With r2SCAN meta-GGA, we obtain for aluminum on the hafnium site paired with nitrogen on the oxygen site in ordered Hf0.5Zr0.5O2 in Pc, no. 7 (polar orthorhombic phase, Hf and Zr in alternate (001) planes, charge +3, at a 3-fold site of O, C1 symmetry, atom: the defect's Al, with 4 O, 1 N, 1 Hf and 1 Zr as neighbours) a highest single-atom vibrational wavenumber with all other atoms frozen of 564 1/cm, a ν̃_E (intermediate-stiffness axis, all other atoms fixed) of 471 1/cm and an Einstein wavenumber along the softest principal axis (all other atoms fixed) of 376 1/cm.
Calculations on Li on Al's site next to interstitial H in wurtzite AlN in P63mc (charge -1, C3v symmetry, atom: the defect's Li, with 1 H, 4 N and 3 Al as neighbours) with r2SCAN meta-GGA yield a highest single-atom vibrational wavenumber with all other atoms frozen of 586 1/cm, a ν̃_E (intermediate-stiffness axis, all other atoms fixed) of 579 1/cm and an Einstein wavenumber along the softest principal axis (all other atoms fixed) of 445 1/cm.
With r2SCAN meta-GGA, we obtain for titanium on the hafnium site paired with an oxygen interstitial in baddeleyite-type HfO2 (charge +1, C1 symmetry, atom: the defect's O, with 1 O and 3 Hf as neighbours) a highest single-atom vibrational wavenumber with all other atoms frozen of 676 1/cm, a ν̃_E (intermediate-stiffness axis, all other atoms fixed) of 508 1/cm and an Einstein wavenumber along the softest principal axis (all other atoms fixed) of 296 1/cm.
Calculations on Si on Ga's site next to a vacancy of Ga in wurtzite GaN in P63mc (charge -1, C1 symmetry, atom: the defect's Si, with 4 N as neighbours) with r2SCAN meta-GGA (remark: the defect has a further local mode, which wasn't calculated) yield a highest single-atom vibrational wavenumber with all other atoms frozen of 615 1/cm, a ν̃_E (intermediate-stiffness axis, all other atoms fixed) of 519 1/cm and an Einstein wavenumber along the softest principal axis (all other atoms fixed) of 499 1/cm.
With HSE06 at r2SCAN's lattice, we obtain for La on Zr's site next to P on Si's site in ZrSiO4 in I41/amd (charge -2, C1 symmetry, atom: the defect's P, with 3 O and 1 Si as neighbours) a highest single-atom vibrational wavenumber with all other atoms frozen of 752 1/cm.
Calculations on Hf on Al's site next to interstitial H in rhombohedral LaAlO3 in R-3c (charge 0, C1 symmetry, atom: the defect's H, with 1 Hf, 3 O and 2 La as neighbours) with r2SCAN meta-GGA yield a highest single-atom vibrational wavenumber with all other atoms frozen of 1623 1/cm, a ν̃_E (intermediate-stiffness axis, all other atoms fixed) of 1439 1/cm and an Einstein wavenumber along the softest principal axis (all other atoms fixed) of 1193 1/cm.
Calculations on C on Ge's site next to Ga on Ge's site in diamond-cubic Ge in Fd-3m (at the measured lattice, charge -1, C3v symmetry, atom: the defect's C, with 3 Ge and 1 Ga as neighbours) with r2SCAN meta-GGA yield a highest single-atom vibrational wavenumber with all other atoms frozen of 507 1/cm, a ν̃_E (intermediate-stiffness axis, all other atoms fixed) of 507 1/cm and an Einstein wavenumber along the softest principal axis (all other atoms fixed) of 507 1/cm.
Calculations on carbon on the boron site in zinc-blende BN (charge -1, Cs symmetry, atom: the defect's C, with 3 N and 1 B as neighbours) with HSE06 at r2SCAN's lattice yield a highest single-atom vibrational wavenumber with all other atoms frozen of 1049 1/cm.
Calculations on N on P's site next to O on P's site in zinc-blende GaP in F-43m (charge 0, Cs symmetry, atom: the defect's O, with 3 Ga as neighbours) with r2SCAN meta-GGA yield a highest single-atom vibrational wavenumber with all other atoms frozen of 421 1/cm, a ν̃_E (intermediate-stiffness axis, all other atoms fixed) of 402 1/cm and an Einstein wavenumber along the softest principal axis (all other atoms fixed) of 238 1/cm.
Calculations on carbon on the aluminum site paired with yttrium on the aluminum site in alpha-Al2O3 in R-3c, no. 167 (charge +2, C1 symmetry, atom: the defect's C, with 3 O as neighbours) with r2SCAN meta-GGA yield a highest single-atom vibrational wavenumber with all other atoms frozen of 1259 1/cm, a ν̃_E (intermediate-stiffness axis, all other atoms fixed) of 1234 1/cm and an Einstein wavenumber along the softest principal axis (all other atoms fixed) of 726 1/cm.
Calculations on beryllium on the gallium site paired with titanium on the gallium site in monoclinic Ga2O3 (charge 0, at a 4-fold site of Ga and a 6-fold site of Ga, C1 symmetry, atom: the defect's Be, with 4 O as neighbours) with r2SCAN meta-GGA yield a highest single-atom vibrational wavenumber with all other atoms frozen of 726 1/cm, a ν̃_E (intermediate-stiffness axis, all other atoms fixed) of 604 1/cm and an Einstein wavenumber along the softest principal axis (all other atoms fixed) of 401 1/cm.
Calculations on boron on the silicon site paired with a vacancy on the silicon sublattice in zinc-blende Si0.5Ge0.5 (an ordered alloy, charge 0, Cs symmetry, atom: the defect's B, with 4 Ge as neighbours) with r2SCAN meta-GGA (remark: the cell may be too small; may depend on the cell's size and k-points) yield a highest single-atom vibrational wavenumber with all other atoms frozen of 549 1/cm, a ν̃_E (intermediate-stiffness axis, all other atoms fixed) of 536 1/cm and an Einstein wavenumber along the softest principal axis (all other atoms fixed) of 468 1/cm.